Computed values

crystal & space group & system & method & remark & result \\
\hline
InGaZnO4 & P2/m & Al on Ga's site next to interstitial F, with its cations ordered, net spin 1 μB at charge 0 and 0 μB at charge -1 & HSE06 & the carrier changes its orbital on the way; from an extrapolated curve; such barriers missed their lab check, and real ones can be far lower & classical capture barrier from the configuration-coordinate curves (hole capture at charge -1) 0.00 eV \\
c-In$_2$O$_3$ & - & F substitutional on O neighboring an In vacancy, In sublattice position coordinated by 6 O atoms, mean separation 2.19 Å, total spin magnetization 2 μB (charge state +2), 1 μB (charge state +1) & HISS & the same atoms are lower as another defect; the host also self-traps holes; such barriers missed their lab check, and real ones can be far lower & classical capture barrier from the configuration-coordinate curves (hole capture at charge +1) 0.00 eV; Marcus capture barrier (hole capture at charge +1) 0.00 eV \\
baddeleyite-type HfO$_2$ & - & N substitutional on O neighboring a Ta substitutional on Hf, O sublattice position coordinated by 4 Hf atoms, mean separation 2.20 Å, total spin magnetization 0 μB (charge state 0), 1 μB (charge state -1) & HISS & from an extrapolated curve; such barriers missed their lab check, and real ones can be far lower & classical capture barrier from the configuration-coordinate curves (electron capture at charge 0) 0.00 eV \\
monoclinic ZrO$_2$ & - & Au substitutional on Zr, overall spin moment 1 μB when the defect charge is +2, 0 μB when it is +1, metastable arrangement when it is +1 & DD-r2SCAN & the host also self-traps holes; from an extrapolated curve; such barriers missed their lab check, and real ones can be far lower & classical capture barrier from the configuration-coordinate curves (hole capture at charge +1) 0.03 eV; Marcus capture barrier (hole capture at charge +1) 0.04 eV \\
hexagonal GaN & - & Ge substitutional on Ga neighboring a N self-interstitial, μ$_{tot}$(q = +1) = 1 μB, μ$_{tot}$(q = 0) = 0 μB & DD-r2SCAN & such barriers missed their lab check, and real ones can be far lower & classical capture barrier from the configuration-coordinate curves (electron capture at charge +1) 0.35 eV; Marcus capture barrier (electron capture at charge +1) 0.21 eV; Marcus capture barrier (hole capture at charge 0) 0.51 eV \\
4H-SiC & P63mc & Si on C's site next to a vacancy of C, on the hexagonal site of C and the quasi-cubic site of C, net spin 1 μB at charge +1 and 0 μB at charge 0, in a metastable form at charge +1 & HISS & from an extrapolated curve; such barriers missed their lab check, and real ones can be far lower & classical capture barrier from the configuration-coordinate curves (hole capture at charge 0) 0.41 eV \\
rock-salt MgO & - & Co substitutional on Mg, overall spin moment 0 μB when the defect charge is +1, 1 μB when it is 0, metastable arrangement when it is 0 & DD-r2SCAN & the spin is unsure; a lower electronic state was found; a real capture probably passes through an excited state; from an extrapolated curve; such barriers missed their lab check, and real ones can be far lower & classical capture barrier from the configuration-coordinate curves (electron capture at charge +1) 1.87 eV \\
β-Ga$_2$O$_3$ & C2/m, #12 & Pb substitutional on Ga, Ga sublattice position coordinated by 6 O atoms, mean separation 2.00 Å, total spin magnetization 0 μB (charge state +1), 1 μB (charge state 0) & r2SCAN & one charge is never the lowest (negative U); the host also self-traps holes; such barriers missed their lab check, and real ones can be far lower & classical capture barrier from the configuration-coordinate curves (hole capture at charge 0) 0.47 eV \\
hexagonal La$_2$O$_3$ & - & C substitutional on O, μ$_{tot}$(q = +2) = 2 μB, μ$_{tot}$(q = +1) = 1 μB & HISS & one charge is never the lowest (negative U); the host also self-traps holes; such barriers missed their lab check, and real ones can be far lower & classical capture barrier from the configuration-coordinate curves (hole capture at charge +1) 1.80 eV; Marcus capture barrier (hole capture at charge +1) 1.47 eV \\
beta-Si3N4 & P63/m & C on Si's site next to C on Si's site, net spin 1 μB at charge -1 and 0 μB at charge -2, in a metastable form at charge -1 & DD-r2SCAN & one charge is never the lowest (negative U); from an extrapolated curve; such barriers missed their lab check, and real ones can be far lower & classical capture barrier from the configuration-coordinate curves (hole capture at charge -2) 0.45 eV \\
rutile TiO$_2$ & - & Tc substitutional on Ti, μ$_{tot}$(q = +1) = 2 μB, μ$_{tot}$(q = 0) = 3 μB & HISS & the carrier changes its orbital on the way; depends on the cell's size; such barriers missed their lab check, and real ones can be far lower & classical capture barrier from the configuration-coordinate curves (electron capture at charge +1) 0.43 eV; Marcus capture barrier (electron capture at charge +1) 0.53 eV \\
diamond cubic Si & Fd-3m, #227 & substitutional Bi neighboring substitutional Te, μ$_{tot}$(q = +3) = 0 μB, μ$_{tot}$(q = +2) = 1 μB & DD-r2SCAN & one charge is never the lowest (negative U); the pair isn't bound at some charges; such barriers missed their lab check, and real ones can be far lower & classical capture barrier from the configuration-coordinate curves (hole capture at charge +2) 0.01 eV; Marcus capture barrier (hole capture at charge +2) 0.01 eV \\
wurtzite ZnO & - & As substitutional on O, μ$_{tot}$(q = +3) = 0 μB, μ$_{tot}$(q = +2) = 1 μB & HSE06 & it has rearranged away from the named sites; the same atoms are lower as another defect; a lower electronic state was found; one charge is never the lowest (negative U); one vibration describes it poorly; from an extrapolated curve; such barriers missed their lab check, and real ones can be far lower & classical capture barrier from the configuration-coordinate curves (electron capture at charge +3) 0.17 eV; Marcus capture barrier (electron capture at charge +3) 0.05 eV; Marcus capture barrier (hole capture at charge +2) 0.04 eV \\
BN & F-43m, #216 & B self-interstitial, μ$_{tot}$(q = +3) = 0 μB, μ$_{tot}$(q = +2) = 1 μB & DD-r2SCAN & one charge is never the lowest (negative U); one vibration describes it poorly; from an extrapolated curve; such barriers missed their lab check, and real ones can be far lower & classical capture barrier from the configuration-coordinate curves (electron capture at charge +3) 0.04 eV; Marcus capture barrier (electron capture at charge +3) 0.05 eV \\
α-quartz SiO$_2$ & P3$_2$21, #154 & Hf substitutional on Si neighboring interstitial F, overall spin moment 1 μB when the defect charge is 0, 0 μB when it is -1, metastable arrangement when it is -1 & r2SCAN & such barriers missed their lab check, and real ones can be far lower & classical capture barrier from the configuration-coordinate curves (electron capture at charge 0) 1.38 eV \\
zinc-blende GaAs & F-43m & Sn on Ga's site next to a vacancy of Ga, net spin 2 μB at charge 0 and 1 μB at charge -1 & r2SCAN & the carrier changes its orbital on the way; depends on the cell's size; from an extrapolated curve; such barriers missed their lab check, and real ones can be far lower & classical capture barrier from the configuration-coordinate curves (electron capture at charge 0) 1.10 eV; classical capture barrier from the configuration-coordinate curves (hole capture at charge -1) 0.06 eV \\
HfZrO4 & Pc & C on O's site next to interstitial H, on the O site with 2 Hf + 1 Zr neighbours at a mean 2.11 Å, net spin 1 μB at charge 0 and 0 μB at charge -1, in a metastable form at charge -1 & DD-r2SCAN & one charge is never the lowest (negative U); such barriers missed their lab check, and real ones can be far lower & classical capture barrier from the configuration-coordinate curves (electron capture at charge 0) 1.12 eV; Marcus capture barrier (electron capture at charge 0) 0.81 eV \\
wurtzite AlN & P6$_3$mc, #186 & interstitial O, overall spin moment 1 μB when the defect charge is -1, 0 μB when it is -2, metastable arrangement when it is -2 & DD-r2SCAN & one charge is never the lowest (negative U); one vibration describes it poorly; such barriers missed their lab check, and real ones can be far lower & classical capture barrier from the configuration-coordinate curves (electron capture at charge -1) 0.25 eV; Marcus capture barrier (electron capture at charge -1) 0.23 eV; Marcus capture barrier (hole capture at charge -2) 0.46 eV \\
ZrSiO$_4$ & I4$_1$/amd, #141 & Zr vacancy, μ$_{tot}$(q = -1) = 1 μB, μ$_{tot}$(q = -2) = 0 μB & HSE06 & one charge is never the lowest (negative U); the carrier changes its orbital on the way; such barriers missed their lab check, and real ones can be far lower & classical capture barrier from the configuration-coordinate curves (electron capture at charge -1) 2.21 eV; Marcus capture barrier (hole capture at charge -2) 0.01 eV \\
cubic Y$_2$O$_3$ & Ia-3, #206 & Sb substitutional on Y, Y sublattice position coordinated by 6 O atoms, mean separation 2.28 Å, total spin magnetization 1 μB (charge state -1), 0 μB (charge state -2) & DD-r2SCAN & one charge is never the lowest (negative U); such barriers missed their lab check, and real ones can be far lower & classical capture barrier from the configuration-coordinate curves (electron capture at charge -1) 0.09 eV; Marcus capture barrier (electron capture at charge -1) 0.12 eV \\
alpha-Al2O3 & R-3c & Re on Al's site, net spin 2 μB at charge 0 and 1 μB at charge -1 & HISS & such barriers missed their lab check, and real ones can be far lower & classical capture barrier from the configuration-coordinate curves (electron capture at charge 0) 0.61 eV; Marcus capture barrier (electron capture at charge 0) 0.50 eV \\
tetragonal SrTiO3 & I4/mcm & Au on Ti's site, net spin 0 μB at charge +1 and 1 μB at charge 0 & DD-r2SCAN & one charge is never the lowest (negative U); the carrier changes its orbital on the way; depends on the cell's size; may include a distortion of the host itself; from an extrapolated curve; such barriers missed their lab check, and real ones can be far lower & classical capture barrier from the configuration-coordinate curves (electron capture at charge +1) 0.01 eV \\